Relaxed structures from a DFT study of Cl on O's site next to Hf on Zr's site in ZrO2 (P21/c); on the O site with 3 Zr at a mean 2.09 Å

They can include metastable forms, forms that only their symmetry keeps from distorting, and reference structures, such as a clean host or a free molecule. Many lattices were held, and may come from another functional. Learned potentials proposed many of the starting structures, and made any amorphous part.

A supercell with the defect (1 Cl, 1 Hf, 95 O and 47 Zr atoms, net moment 1 μB), relaxed in HSE06:
144
Lattice="-4.2917 -10.4497 -5.2508 4.2917 -10.4497 5.2508 -11.1685 5.2249 5.2802" pbc="T T T"
Zr -3.399 -10.244 -3.72
O -4.955 -9.083 -2.708
O -4.567 -11.837 -2.504
O -4.5 -6.562 -2.494
O -2.608 -14.81 -1.812
O -2.646 -9.583 -1.822
O -7.834 -9.545 -1.843
O -2.654 -4.413 -1.804
Zr -6.059 -5.43 -1.514
Zr -6.042 -10.597 -1.434
Zr -3.803 -13.291 -1.106
Zr -8.988 -8.032 -1.057
Zr -3.808 -8.041 -1.098
O -7.243 -12.133 -0.862
O -2.069 -17.423 -0.835
O -2.1 -12.179 -0.801
O -12.379 -6.973 -0.79
O -2.075 -6.985 -0.813
O -7.253 -6.934 -0.783
O -0.226 -19.661 -0.112
O -5.385 -14.373 -0.141
O -0.23 -14.411 -0.107
O -5.393 -9.163 -0.094
O -0.23 -9.197 -0.122
O -10.536 -3.957 -0.108
O -0.183 -4.023 -0.15
O -5.35 -3.947 -0.103
O -10.538 -9.191 -0.038
O -4.929 -11.685 0.133
O -4.918 -6.489 0.134
O -10.083 -6.492 0.154
O -3.066 -13.926 0.803
O -8.199 -8.721 0.818
O -3.059 -8.722 0.806
O -13.365 -3.524 0.83
O -8.211 -3.503 0.816
O -3.01 -3.463 0.82
Hf -1.161 -2.643 0.983
Zr -1.382 -18.058 1.101
Zr -6.486 -12.835 1.098
Zr -1.337 -12.843 1.104
Zr -11.648 -7.629 1.138
Zr -6.495 -7.595 1.124
Zr -1.328 -7.633 1.107
Zr -11.642 -2.41 1.108
Zr -6.493 -2.379 1.102
Cl -2.362 -0.566 1.331
Zr 0.898 -15.466 1.531
Zr -4.245 -15.444 1.531
Zr 0.914 -10.243 1.532
Zr 0.976 -5.078 1.529
Zr -9.401 -5.001 1.548
Zr -4.237 -4.994 1.538
Zr -9.401 -10.23 1.554
Zr -4.24 -10.219 1.56
Zr -4.574 0.436 1.556
O -2.497 -16.496 1.819
O -7.67 -11.328 1.821
O -2.527 -11.338 1.834
O -2.518 -6.108 1.818
O -7.676 -0.878 1.838
O -12.854 -6.126 1.854
O -7.687 -6.109 1.851
O -5.813 -14.309 2.503
O -0.653 -14.318 2.517
O -5.816 -9.091 2.521
O -0.65 -9.119 2.503
O -10.975 -3.901 2.524
O -5.808 -3.869 2.516
O -0.609 -3.944 2.475
O -10.97 -9.111 2.555
O -0.185 -11.802 2.743
O -0.19 -6.588 2.741
O -6.076 1.409 2.657
O -5.328 -16.972 2.77
O -10.488 -11.807 2.775
O -5.357 -11.785 2.757
O -10.518 -6.578 2.775
O -5.352 -6.55 2.756
O -10.516 -1.377 2.754
O -5.372 -1.324 2.756
O -8.636 -14.78 3.442
O -3.482 -14.772 3.436
O -3.496 -9.559 3.438
O -3.473 -4.315 3.417
O -8.644 -9.569 3.451
O 1.651 -9.625 3.482
O -8.644 -4.346 3.454
O -8.696 0.82 3.474
Zr -6.917 -15.89 3.737
Zr -6.926 -10.673 3.741
Zr -1.77 -10.679 3.726
Zr -1.771 -5.453 3.728
Zr -12.08 -5.45 3.75
Zr -6.92 -5.445 3.747
Zr -12.074 -0.263 3.712
Zr -12.043 -10.675 3.77
Zr -6.938 -0.232 3.776
Zr 0.501 -13.28 4.135
Zr -4.679 -2.814 4.145
Zr -9.783 2.388 4.136
Zr -9.837 -13.298 4.185
Zr -4.68 -13.277 4.161
Zr -9.829 -8.058 4.187
Zr -4.681 -8.052 4.174
Zr 0.487 -8.053 4.16
Zr -9.834 -2.847 4.183
O 2.335 -12.38 4.287
O -8.116 -12.185 4.468
O -2.984 -12.172 4.459
O -8.11 -6.959 4.466
O -2.99 -6.911 4.459
O -8.128 -1.751 4.491
O -6.258 -9.182 5.139
O -1.213 -9.126 5.089
O -6.24 -3.952 5.144
O -10.942 -11.725 5.406
O -5.792 -11.719 5.385
O -0.68 -11.672 5.358
O -10.941 -6.499 5.401
O -5.79 -6.486 5.384
O -0.639 -6.447 5.353
O -10.931 -1.299 5.397
O -5.783 -1.277 5.395
O -10.888 3.897 5.388
O -3.91 -3.477 6.039
O -9.079 -8.72 6.095
O -3.946 -8.712 6.072
O 1.122 -8.54 6.081
O -9.079 -3.498 6.104
O -9.078 1.719 6.084
Zr -7.35 -7.621 6.373
Zr -2.195 -7.585 6.361
Zr -7.334 -2.422 6.374
Zr -5.104 -10.23 6.784
Zr -5.096 -4.999 6.789
O -8.548 -11.354 7.085
O -8.513 -6.081 7.073
O -3.381 -6.07 7.096
O -8.498 -0.898 7.106
O -6.684 -9.116 7.762
O -6.673 -3.898 7.785
O -6.187 -6.576 8.001
Zr -7.778 -5.484 9
